Calculated properties

At the r2SCAN meta-GGA level, the (100) surface plane of NaCl-type TmAs (TmAs-terminated, with TmAs beneath) shows an outer atoms move out from slab middle (Tm) of -0.11 Å and an outer atoms move out from slab middle (As) of 0.07 Å.
According to r2SCAN meta-GGA, the (100) surface of ScHfN2 (P4/mmm) (ending in half a plane of HfN over ScN) has an outer atoms move out from slab middle (Hf) of -0.24 Å and an outer atoms move out from slab middle (N) of -0.09 Å.
According to r2SCAN+rVV10, the (10-1) surface plane of PSe (P21/c) (Se-terminated, with P beneath) has an outer atoms move out from slab middle (Se) of 0.10 Å.
At the r2SCAN meta-GGA level, the (101) surface plane of Hf2Hg (I4/mmm) (Hf-terminated, with Hg beneath) shows an outer atoms move out from slab middle (Hf) of -0.28 Å.